Calculated properties

reaction MoCp2Cl2* → Mo(cyclo[CCHCHCHCH])CpCl2* + H* on Mo(110) precovered with 24.0 B per nm², 1.75 nm² cell | r2SCAN+rVV10//rev-vdW-DF2 (remark: the same calculation in rev-vdW-DF2 missed its lab check on clean surfaces' barriers; the barrier may be too high, as the path starts above the reactants' lowest state; the search may have missed a lower arrangement of the layer; further bonds break past the saddle) | E_a from the adsorbed reactant: 1.55 eV | energy of the activated complex relative to the reactant in the gas phase: -0.57 eV
Al–F bond cleavage in adsorbed Al(CH3CH(CH2)CH3)F to give adsorbed Al(CH3CH(CH2)CH3) and F on Al/Ru-terminated RuAl(110) | rev-vdW-DF2 (remark: this method missed its lab check; the top lies below the separated reactants or products) | E_a from the adsorbed reactant: 0.52 eV
the reaction BHOC(CH3)(CHC(CH3)(O))* → BOC(CH3)(CHC(CH3)(O))* + H* on Ir(100) | RPBE//rev-vdW-DF2 (remark: the saddle is mainly another motion than the bond's breaking) | E_a from the adsorbed reactant: 0.07 eV
CH3N(CH3)CH2CH2NCH3(a) → CH3N(CH3)CH2CHNCH3(a) + H(a) on the Al-terminated (10-11) face of Ni2Al3 | r2SCAN+rVV10//rev-vdW-DF2 (remark: the same calculation in rev-vdW-DF2 missed its lab check) | E_a from the adsorbed reactant: 1.51 eV
TaF5* → TaF4* + F* step on Al-terminated Al3Ta(110) at a CH3CH(CH2)CH3 precoverage of 3.6 nm⁻², 1.4 nm² cell | rev-vdW-DF2 (remark: this method missed its lab check on clean surfaces' barriers; the layer rearranges into a higher form than its reference, and a lower one may exist; an adsorbed state may be short-lived) | E_a from the adsorbed reactant: 0.09 eV
the reaction Al(N(CH3)2)(acac)* → Al(N(CH3)2)* + acac* on Al-terminated NiAl(100), acac: acetylacetonate | rev-vdW-DF2 (remark: this method missed its lab check) | E_a from the adsorbed reactant: 0.99 eV
the reaction Ru(CH3)Cp(CO)2* → Ru(CH2)Cp(CO)2* + H* on Ru(0001) precovered with 10.1 H per nm², 1.59 nm² cell | optB88-vdW//rev-vdW-DF2 (remark: the same calculation in rev-vdW-DF2 missed its lab check on clean surfaces' barriers; the search may have missed a lower arrangement of the layer) | E_a from the adsorbed reactant: 0.62 eV | energy of the activated complex relative to the reactant in the gas phase: -1.72 eV | transition-state destabilisation relative to the clean surface, both energies referenced to the gas (positive = less stable): 0.52 eV
reaction Ru(dmbd)* → Ru(CH3C(CH)C(CH2)CH3)* + H* on Ru/Si-terminated CsCl-type RuSi(110) precovered with 14.4 Si per nm², 0.97 nm² cell, dmbd: 2,3-dimethylbutadiene | optB88-vdW//rev-vdW-DF2 (remark: the same calculation in rev-vdW-DF2 missed its lab check on clean surfaces' barriers; the barrier may be too high, as the path starts above the reactants' lowest state; the surface itself rearranges; the layer rearranges into a higher form than its reference, and a lower one may exist; the barrier may be too low, as DFT didn't follow the whole path) | E_a from the adsorbed reactant: 2.06 eV
reaction Hf(MeCp)2(NH3)* → Hf(MeCp)(NH3)* + (MeCp)* on Hf/N-terminated HfN(100) | RPBE//rev-vdW-DF2 (remark: the top lies below the separated reactants or products) | E_a from the adsorbed reactant: -0.12 eV
the reaction Al(CH3)2Cl* → Al(CH3)2* + Cl* on Al-terminated D023-ZrAl3(110) | rev-vdW-DF2 (remark: this method missed its lab check) | E_a from the adsorbed reactant: 0.11 eV | energy of the activated complex relative to the reactant in the gas phase: -1.35 eV
dissociation step *CH3C(C)(CH2)NH2 → *CH3C(CH2)NH2 + *C on the (111) facet of Pt | optB88-vdW//rev-vdW-DF2 (remark: the same calculation in rev-vdW-DF2 missed its lab check) | E_a from the adsorbed reactant: 0.57 eV
reaction Rh(hfac)(CO)2* → Rh(CO)2* + hfac* on Rh(111) precovered with 7.6 H per nm², 1.57 nm² cell, hfac: hexafluoroacetylacetonate | r2SCAN+rVV10//rev-vdW-DF2 (remark: the same calculation in rev-vdW-DF2 missed its lab check on clean surfaces' barriers; the barrier may be too high, as the path starts above the reactants' lowest state; the slab's lower magnetic state isn't used) | E_a from the adsorbed reactant: 0.97 eV | energy of the activated complex relative to the reactant in the gas phase: -2.92 eV | transition-state destabilisation relative to the clean surface, both energies referenced to the gas (positive = less stable): 0.44 eV
*CoH(PF3)4 → *Co(PF3)4 + *H over Co(0001) | optB88-vdW//rev-vdW-DF2 (remark: the same calculation in rev-vdW-DF2 missed its lab check; it probably has a faster way to split) | E_a from the adsorbed reactant: 0.31 eV | energy of the activated complex relative to the reactant in the gas phase: -0.47 eV
CH3F* → CH3* + F* on the Ni/Si-terminated NiSi(010) surface (lattice parameters b < a < c) | r2SCAN+rVV10//rev-vdW-DF2 (remark: the same calculation in rev-vdW-DF2 missed its lab check; a structure isn't fully relaxed) | E_a from the adsorbed reactant: 0.48 eV | energy of the activated complex relative to the reactant in the gas phase: 0.21 eV
dissociation of adsorbed COOH into adsorbed CO and OH on Al/Cu-terminated η2-CuAl(001) (axis setting b < c < a) | r2SCAN+rVV10//rev-vdW-DF2 (remark: the same calculation in rev-vdW-DF2 missed its lab check) | E_a from the adsorbed reactant: 0.70 eV
reaction SiClOCH(CH3)2* → CH3CH(CH3)O* + SiCl* on Si/Ti-terminated C54-TiSi2(131) (axes a < b < c) | RPBE//rev-vdW-DF2 | E_a from the adsorbed reactant: 0.38 eV
elementary step *SiClN(CH3)2 → *SiN(CH3)2 + *Cl over Sc/Si-terminated ScSi(010) (lattice parameters ordered c < a < b) | rev-vdW-DF2 (remark: this method missed its lab check; the saddle is mainly another motion than the bond's breaking) | E_a from the adsorbed reactant: 0.02 eV
surface reaction SiH3CH3* → SiH2CH3* + H* over CoSi(100) (Co/Si termination) at an iPr-dad coverage of 0.6 per nm², 1.56 nm² cell, iPr-dad: 1,4-diisopropyl-1,4-diazabutadiene | rev-vdW-DF2 (remark: this method missed its lab check on clean surfaces' barriers; an adsorbed state may be short-lived; it may split as it lands) | E_a from the adsorbed reactant: 0.23 eV
reaction Ni(CH2CHCH2)(Cp)* → Ni(Cp)* + CH2CHCH2* on Ni-terminated δ-Ni2Si(100) (axes b < a < c) | rev-vdW-DF2 (remark: this method missed its lab check; an adsorbate's ring lies on the surface, and has nearly left its metal; the saddle is mainly another motion than the bond's breaking) | E_a from the adsorbed reactant: 0.18 eV
the reaction TaH(NH3)Cp2* → Ta(NH3)Cp2* + H* on N-terminated ε-TaN(10-11) | rev-vdW-DF2 (remark: this method missed its lab check; an adsorbate's ring lies on the surface, and has nearly left its metal; the barrier may be far too high, as the path may not begin at the reactant's lowest pose) | E_a from the adsorbed reactant: 0.67 eV
the reaction Sc(Me-amd)Cp2* → ScCp2* + Me-amd* on Al/Sc-terminated Al3Sc(111) precovered with 6.9 CH3 per nm², 2.03 nm² cell, Me-amd: N,N'-dimethylacetamidinate | RPBE//rev-vdW-DF2 (remark: the layer rearranges into a higher form than its reference, and a lower one may exist; DFT didn't follow the whole path; the reactant is unbound in this method, so this means little) | E_a from the adsorbed reactant: 4.28 eV
the reaction SiH4* → SiH3* + H* on Si-terminated tetragonal MoSi2(112) precovered with 2.4 (CH3)3CN per nm², 1.65 nm² cell | optB88-vdW//rev-vdW-DF2 (remark: the same calculation in rev-vdW-DF2 missed its lab check on clean surfaces' barriers) | E_a from the adsorbed reactant: 1.11 eV | reverse activation energy relative to the separately adsorbed products: 1.87 eV | energy of the activated complex relative to the reactant in the gas phase: 0.75 eV
elementary step SiCl2(CH3)2* + * → SiCl2CH3* + CH3* on Cu(111) | optB88-vdW//rev-vdW-DF2 (remark: the same calculation in rev-vdW-DF2 missed its lab check) | E_a from the adsorbed reactant: 2.58 eV | energy of the activated complex relative to the reactant in the gas phase: 2.04 eV
reaction cyclo[C(CH)CCHCHCH]* → cyclo[CCCHCHCH]* + CH* on Si-terminated ZrSi2(021) (axes c < a < b) | optB88-vdW//rev-vdW-DF2 (remark: the same calculation in rev-vdW-DF2 missed its lab check; a much lower path may exist) | E_a from the adsorbed reactant: 2.02 eV
bond-breaking step that turns adsorbed SiH2I into adsorbed SiHI plus hydrogen adatom on Si/Ti-terminated Ti5Si3(0001) | r2SCAN+rVV10//rev-vdW-DF2 (remark: the same calculation in rev-vdW-DF2 missed its lab check; run without spin, with rev-vdW-DF2's change with spin added; the program warned about an electronic state) | E_a from the adsorbed reactant: 0.52 eV
dissociative step Si2Cl6* → 2 SiCl3* on the Si-terminated TaSi2(10-12) slab precovered to 6.5 Br nm⁻², 1.53 nm² cell | RPBE//rev-vdW-DF2 (remark: the surface itself rearranges; the layer rearranges into a higher form than its reference, and a lower one may exist; further bonds break past the saddle; the reactant is unbound in this method, so this means little) | E_a from the adsorbed reactant: 4.66 eV
Co(NO)(a) → Co(a) + NO(a) on the (110) face of CoSi2 exposing both Co and Si | rev-vdW-DF2 (remark: this method missed its lab check) | E_a from the adsorbed reactant: 0.35 eV
reaction Mo(CH3NCH2)(N(CH3)2)* → Mo(N(CH3)2)* + CH3NCH2* on Si-terminated Mo5Si3(110) | optB88-vdW//rev-vdW-DF2 (remark: the same calculation in rev-vdW-DF2 missed its lab check) | E_a from the adsorbed reactant: 1.03 eV
reaction Al(CH3CH(CH2)CH3)(Cp)* → Al(Cp)* + CH3CH(CH2)CH3* on Al/Cu-terminated θ-CuAl2(101) | optB88-vdW//rev-vdW-DF2 (remark: the same calculation in rev-vdW-DF2 missed its lab check) | E_a from the adsorbed reactant: 0.68 eV